Calculations on the band of the Si-O stretch of OH bonded to Si (mixed with the bend of OH bonded to Si; motion of the slab's own bonds; 8 modes per cell) at the reacting site before the step O-H* + HfBr4 → O-HfBr3* + HBr on OH-terminated α-cristobalite SiO2(101) with 4.9 single Si-OH groups per nm² (supercell cross-section 1.6 nm²) with PBEsol (remark: not checked against measurements; rough, from few k-points) yield an in-plane IR intensity per cell (x + y) of 960 km/mol.
Calculations on the band of the rock of CH3 bonded to N (mixed with the antisymmetric N-C stretch of CH3 bonded to N; the 3rd highest in wavenumber of 3 such; 6 modes per cell) at the reacting site after the step N-H* + Hf(NMe2)4 → N-Hf(NMe2)3* + HNMe2 on (NH2 + H)/AlN(10-10) at full coverage (one NH2 atop each surface Al, one H atop each surface N) (supercell cross-section 0.9 nm²) with rev-vdW-DF2 (remark: not checked against measurements; the product may have lower forms) yield an IR band intensity per simulation cell (electric field along the surface normal) of 1.5 km/mol.
Calculations on the band of the wag of NH2 bonded to two Si (one mode per cell) at the reacting site after the step N-MoCl4* + NH3 → N-MoCl3(NH2)* + HCl (earlier: MoCl5 binds at N-H and loses Cl as HCl; one surface proton had also moved) on β-Si3N4(0001) with NH2 and NH coverages of 6.0 and 6.0 nm⁻² (supercell cross-section 1.5 nm²) with rev-vdW-DF2 (remark: not checked against measurements; the product may have lower forms) yield an IR band intensity per simulation cell (electric field along the surface normal) of 7.5 km/mol.
Calculations on the band of the Si-N stretch of N bonded to two C, Hf and Si (one mode per cell) at the reacting site after the step HfCp(NMe2)3 → Hf(C5H5)(NMe2)2* + NMe2* on pristine Si(100) in the p(2×2) asymmetric-dimer structure (supercell cross-section 1.2 nm²) with r2SCAN+rVV10 (remark: not checked against measurements; the product may have lower forms) yield an IR band intensity per simulation cell (electric field along the surface normal) of 3.6 km/mol.
Calculations on the band of the antisymmetric deformation of CH3 bonded to three Ru (2 modes per cell) at the reacting site after the step AlMe2(OiPr) → AlMe(OiPr)* + Me* on Ru(0001) with no preadsorbed species (supercell cross-section 1.0 nm²) with PBEsol (remark: not checked against measurements; the product may have lower forms) yield an IR band intensity per simulation cell (electric field along the surface normal) of 0.1 km/mol.
With r2SCAN+rVV10, we obtain for the band of the rock of CH3 bonded to Al (mixed with the Al-C stretch of CH3 bonded to Al; the higher in wavenumber of 2 such; one mode per cell) at the reacting site after the step AlMe2(OiPr) → AlMe(OiPr)* + Me* on Mo(110) with no preadsorbed species (supercell cross-section 1.1 nm²) (remark: not checked against measurements; the product may have lower forms) an IR band intensity per simulation cell (electric field along the surface normal) of 24 km/mol.
Calculations on the band of the O-H stretch of hydrogen-bonded OH bonded to three Mg (the higher in wavenumber of 2 such; one mode per cell) at the reacting site after the step O-H* + Hf(NMe2)4 → O-Hf(NMe2)3* + HNMe2 on hydroxylated MgO(111), with 13.1 bridging OH per nm² (0.9 nm² cell) with r2SCAN+rVV10 (remark: not checked against measurements; the product may have lower forms) yield an IR band intensity per simulation cell (electric field along the surface normal) of 94 km/mol.
With PBEsol, we obtain for the band of the C-C stretch of CH3 bonded to C (2 modes per cell) at the reacting site before the step ZnEt* → Zn* + Et* (earlier: ZnEt2 dissociates at its bond to Et) on bare Ir(111) (1.0 nm² cell) (remark: not checked against measurements) an IR band intensity per simulation cell (electric field along the surface normal) of 5.5 km/mol.
Calculations on the band of the bend of OH bonded to Ga and In (mixed with the bend of OH bonded to two Zn; the 3rd highest in wavenumber of 4 such; one mode per cell) at the reacting site before the step O-H* + WF6 → O-WF5* + HF on amorphous InGaZnO4 with 6.9 OH per nm² (1.2 nm² cell) with rev-vdW-DF2 (remark: not checked against measurements; one small patch, and a learned potential made the glass) yield an IR band intensity per simulation cell (electric field along the surface normal) of 1.4 km/mol.
With PBEsol, we obtain for the band of the antisymmetric C-H stretch of CH3 bonded to N (the higher in wavenumber of 2 such; 6 modes per cell) at the reacting site after the step Hf(NEtMe)4 → Hf(NEtMe)3* + NEtMe* on pristine Ge(100) in the p(2×2) asymmetric-dimer structure (supercell cross-section 1.3 nm²) (remark: not checked against measurements; another conformer than in r2SCAN+rVV10; the product may have lower forms) an IR band intensity per simulation cell (electric field along the surface normal) of 16 km/mol.
With PBEsol, we obtain for the band of the antisymmetric Hf-O stretch of O bonded to four Hf (one mode per cell) at the reacting site after the step HfCl3* → HfCl2* + Cl* (earlier: HfCl4 dissociates at its bond to Cl) on bare monoclinic HfO2(-111) (1.3 nm² cell) (remark: not checked against measurements; the product may have lower forms; less sure, as it couples to atoms that were held) an IR band intensity per simulation cell (electric field along the surface normal) of 18 km/mol.
With PBEsol, we obtain for the band of the Hf-O stretch of O bonded to C and Hf (mixed with the motion of the slab's own bonds; skeletal bend at Al bonded to six O; 2 modes per cell) at the reacting site after the step O-H* + Hf(OMe)4 → O-Hf(OMe)3* + MeOH on hydroxylated α-Al2O3(0001) surface with 15.3 bridging OH groups per nm² (supercell cross-section 1.4 nm²) (remark: not checked against measurements; the product may have lower forms; less sure, as it couples to atoms that were held; rough, from few k-points) an in-plane IR intensity per cell (x + y) of 210 km/mol.
Calculations on the band of the bend of OH bonded to Hf and two La (the lower in wavenumber of 2 such; one mode per cell) at the reacting site after the step O-H* + O-HfCl3* → (O)2HfCl2* + HCl (earlier: HfCl4 binds at O-H and loses Cl as HCl) on hydroxylated h-La2O3(0001) (10.0 OH nm⁻²) (supercell cross-section 1.2 nm²) with rev-vdW-DF2 (remark: not checked against measurements; one of several forms of this termination; the product may have lower forms) yield an IR band intensity per simulation cell (electric field along the surface normal) of 0.5 km/mol.
Calculations on the band of the rock of CH3 bonded to C (mixed with the C-C stretch of CH3 bonded to C; the 3rd highest in wavenumber of 3 such; 3 modes per cell) at the reacting site after the step AsH2C(CH3)3(g) → AsHC(CH3)3* + H* (at two bonded surface atoms (bare Al and bare As)) on clean AlAs(110) (1.4 nm² cell) with r2SCAN+rVV10 (remark: not checked against measurements; the product may have lower forms) yield an IR band intensity per simulation cell (electric field along the surface normal) of 0.2 km/mol.